[HSE06-D3(BJ)//r²SCAN+rVV10] β-Si3N4(0001) surface with 6.0 NH2 groups and 6.0 NH groups per nm², etch step (*N)2SiF2 + PF3(g) → (*N)SiF3 + *N(PF2) (PF3 breaking the Si-N back bond; once the site has reacted with 1 HF; the site also has a dative bond to *NH2), in-plane cell area of 1.50 nm² (remark: not checked against measurements): adsorption energy E_ads before reaction (negative = exothermic) = -0.41 eV
[ωB97M-V/C-PCM//B3LYP-D4] Si–Ge bond cleavage in SiH2(OH)-GeH3 (a cluster model of SiGe) by NH2O⁻ in aqueous solution, 3 additional explicit H₂O, etchant at 1 mol L⁻¹, associative reaction path (remark: this method missed its lab check; ωB97M-V's barriers for Ge and SiGe are far above those from measured etch rates): overall free-energy barrier ΔG‡ (25 °C, largest climb from the reactants or any earlier minimum) = 37.7 kJ mol⁻¹, per-bond log10 TST rate (rate in s⁻¹) for 1 M etchant at T = 25 °C = 6.2
[LAK on r²SCAN geometries] amorphous GaZnO_x (Ga/Zn = 5/1), O atom (bonded to 3 Ga; 2.75 Å from the defect) at an O vacancy (charge +2; the missing O was bonded to 3 Ga; nearest metals Ga at 1.6 Å, Ga at 2.2 Å, Ga at 2.6 Å, Ga at 3.3 Å and Ga at 3.4 Å) (remark: such values missed their lab check; a learned potential made the glass; includes a lasting rearrangement of the glass): ¹⁷O C_Q = 4.21 MHz
[HISS] O-deficient site (V_O) with added N close to the a-Al2O3/a-InGaZnO4 interface, a-InGaZnO4 side of interface 2, d = 6.6 Å (remark: one site in one model; a metastable level in HSE06; includes a wider rearrangement of the stack; an unsure charge correction; its depth differs with its charge; the same calculation in HSE06 missed its lab check): thermodynamic transition level ε(+2/+1) relative to the valence band maximum of amorphous InGaZnO4 = 2.22 eV